First-principles data

formula, space group, case, method, remark, result
Sc-Rh-Pd-Au compound Sc4RhPd2Au, "R-3m, no. 166", "V(Rh)[0], 32-atom cell", r²SCAN, -, average DOS within approximately ±0.4 eV of the Fermi level 0.637 states/eV per atom
palladium gold telluride (Pd3AuTe8), "C2/m, no. 12", "Cu(Au), 1 in 4", GGA-PBEsol, -, average DOS within approximately ±0.4 eV of the Fermi level 0.485 states/eV per atom
NbCrN, P4/nmm, -, HSE, -, average DOS within approximately ±0.4 eV of the Fermi level 0.297 states/eV per atom
Zr-Pd-Bi compound Zr6PdBi2, "P31m, no. 157", "V(Zr)[0] (14-fold site), 27-atom cell", r²SCAN, -, average DOS within approximately ±0.4 eV of the Fermi level 0.807 states/eV per atom
strontium iron gallium oxide (Sr3Fe2GaO9), "P-3m1, no. 164", "V(Fe)[0], 45-atom cell", r2SCAN+rVV10, -, average DOS within approximately ±0.4 eV of the Fermi level 0.289 states/eV per atom; spin polarization near EF -51.35 %; net μ_spin per cell 16.99 Bohr magnetons; highest spin moment of any atom 2.447 Bohr magnetons
Mg-Pt-Ag compound Mg3Pt12Ag, "P4/mmm, no. 123", "N(i)[0], 32-atom cell", GGA-PBEsol, -, average DOS within approximately ±0.4 eV of the Fermi level 0.712 states/eV per atom
Pt-Pd-Au compound Pt2PdAu9, "P4/mmm, no. 123", -, GGA-PBEsol, -, average DOS within approximately ±0.4 eV of the Fermi level 0.450 states/eV per atom
Sc4SnBiN2, P-6m2, "C substituting for N, 1 in 8", r²SCAN, -, average DOS within approximately ±0.4 eV of the Fermi level 0.426 states/eV per atom
cubic Laves phase Al2Tm, -, "Y(Tm), 1 in 8", HISS, "doubtful: the cells may be in different spin or electronic states, so their differences needn't come from the stated change", average DOS within approximately ±0.4 eV of the Fermi level 0.426 states/eV per atom; spin polarization near EF -1.27 %; net μ_spin per cell 12.03 Bohr magnetons; highest spin moment of any atom 2.072 Bohr magnetons
Zr2WMo3, R-3m, "Ti substituting for W, 1 in 4", r²SCAN, -, average DOS within approximately ±0.4 eV of the Fermi level 0.629 states/eV per atom
yttrium indium nitride (YIn3N4), "Pm-3m, no. 221", "V(Y)[0], 32-atom cell", LDA, "doubtful: the average over energy may be far from the value at the Fermi level itself, and can even change the other way", average DOS within approximately ±0.4 eV of the Fermi level 0.569 states/eV per atom
vanadium molybdenum silicide (V5MoSi2), "P-4m2, no. 115", "Fe(V) (site 1 of 2), 1 in 20", HLE17, -, average DOS within approximately ±0.4 eV of the Fermi level 1.068 states/eV per atom
Au-Zn compound Au5Zn2, "C2/c, no. 15", -, HSE12, -, average DOS within approximately ±0.4 eV of the Fermi level 0.202 states/eV per atom
calcium iridium boride (Ca2IrB), "R3m, no. 160", -, BEEF-vdW, -, average DOS within approximately ±0.4 eV of the Fermi level 0.622 states/eV per atom
Nb2Rh9Zn, P4/mmm, "neutral Zn-on-Nb antisite, 48-atom cell", HSE03, -, average DOS within approximately ±0.4 eV of the Fermi level 0.605 states/eV per atom
Sr-Au-Al compound Sr3Au2Al7, "C2/m, no. 12", "Hg(Al) (7-fold site), 1 in 21", GGA-PBEsol, -, average DOS within approximately ±0.4 eV of the Fermi level 0.428 states/eV per atom
Ge3Si7C2, "P3m1, no. 156", -, HISS, -, average DOS within approximately ±0.4 eV of the Fermi level 0.031 states/eV per atom
LaIrPdSb2, Cmme, -, GGA-PBEsol, "doubtful: the k-mesh, or the interpolation on it, may be too coarse", average DOS within approximately ±0.4 eV of the Fermi level 0.430 states/eV per atom
HfTi4Te10, P-3m1, "As substituting for Te (site 5 of 5), 1 in 30", r2SCAN+D3(BJ), -, average DOS within approximately ±0.4 eV of the Fermi level 0.398 states/eV per atom
ZrCu7Al5, Cm, "Zn substituting for Al (next to 5 Al, 8 Cu and 1 Zr), 1 in 10", HSE03, -, average DOS within approximately ±0.4 eV of the Fermi level 0.262 states/eV per atom
titanium tungsten molybdenum sulfide (Ti2WMoS8), "Pmm2, no. 25", "V(S)[0] (next to 2 Mo and 1 Ti), 24-atom cell", r2SCAN+D3(BJ), -, average DOS within approximately ±0.4 eV of the Fermi level 0.414 states/eV per atom
Co-Ni compound Co3Ni4, "I4/mmm, no. 139", -, BLYP, -, average DOS within approximately ±0.4 eV of the Fermi level 1.168 states/eV per atom; spin polarization near EF -66.07 %; highest spin moment of any atom 1.649 Bohr magnetons
Ta-W compound Ta5W3, "P4/mmm, no. 123", -, HSEsol, -, average DOS within approximately ±0.4 eV of the Fermi level 0.761 states/eV per atom
MoTaS2Se2, "P3m1, no. 156", "Sb(Se) (site 1 of 4), 1 in 12", rVV10, -, average DOS within approximately ±0.4 eV of the Fermi level 0.545 states/eV per atom
LaIrAl, Pnma, "neutral Al vacancy, 24-atom cell", vdW-DF-cx, -, average DOS within approximately ±0.4 eV of the Fermi level 0.632 states/eV per atom
Ti-Sn compound Ti2Sn, "I4/mmm, no. 139", "O(i)[0], 27-atom cell", HSE, -, average DOS within approximately ±0.4 eV of the Fermi level 0.616 states/eV per atom
Pd-Al compound PdAl2, "Fm-3m, no. 225", "Pb(Al), 12.5% Pb", HISS, doubtful, average DOS within approximately ±0.4 eV of the Fermi level 0.323 states/eV per atom
W-Au compound WAu2, "Cmcm, no. 63", -, WC, -, average DOS within approximately ±0.4 eV of the Fermi level 0.749 states/eV per atom
vanadium cobalt nickel silicide (VCoNi3Si7), "Amm2, no. 38", -, r²SCAN, -, average DOS within approximately ±0.4 eV of the Fermi level 0.343 states/eV per atom
zirconium niobium nitride (ZrNb5N6), "P-6m2, no. 187", -, GGA-PBEsol, -, average DOS within approximately ±0.4 eV of the Fermi level 0.251 states/eV per atom
AlB2-type ScB2, P6/mmm, "Pb substituting for Sc, 1 in 8", GGA-PBEsol, -, average DOS within approximately ±0.4 eV of the Fermi level 0.312 states/eV per atom
nickel zinc antimonide (Ni9Zn2Sb), "P4/mmm, no. 123", -, r2SCAN+rVV10, -, average DOS within approximately ±0.4 eV of the Fermi level 0.753 states/eV per atom; spin polarization near EF -47.09 %; highest spin moment of any atom 0.549 Bohr magnetons